At the HSE06 on r²SCAN+rVV10 geometries level, a polar o-phase (Pca21) HfO2 (001) film with 8 layers of metal ions and vacuum on both sides (polar axis c, with 2 H2O taken up on each face and 1 × (H⁺ taken off on the positive face and H⁺ added on the negative face) per 26 Å² cell) (remark: not checked against measurements; sensitive to the arrangement of H; the k-mesh can miss a band edge) shows an ionization energy at the positive polar face of 6.78 eV, an ionization energy of the negative polar surface of 5.69 eV, an electron affinity of the positive polar surface of 1.76 eV, an electron affinity E_vac − E_C on the side with negative bound polarization charge of 0.67 eV and a computed band gap (counting any surface states) of 5.02 eV.

At the HSE06 on r²SCAN+rVV10 geometries level, a polar o-phase (Pca21) Hf0.5Zr0.5O2 (011) film with 8 layers of metal ions and vacuum on both sides (polar axis c, Hf and Zr in alternate planes, with 1 × (NH2⁻ added on the positive face and H⁺ added on the negative face) per 37 Å² cell) (remark: not checked against measurements; sensitive to the arrangement of H; the k-mesh can miss a band edge) shows an ionization energy at the positive polar face of 6.46 eV, an ionization energy of the negative polar surface of 5.37 eV, an electron affinity of the positive polar surface of 2.51 eV, an electron affinity E_vac − E_C on the side with negative bound polarization charge of 1.42 eV and a computed band gap (counting any surface states) of 3.95 eV.

At the r²SCAN+rVV10 level, a free-standing ZrO2 slab (parent phase: antipolar orthorhombic Pbca, orientation: (100), cation layers: 6) (indexed on a 10.1 × 5.3 × 5.1 Å cell, with 2 HCl taken up on each face per 27 Å² cell) (remark: the same calculation in HSE06 missed its lab check; sensitive to the arrangement of H; the k-mesh can miss a band edge) shows a depth of the bulk valence band maximum below the average of the two surface vacuum levels of 8.86 eV.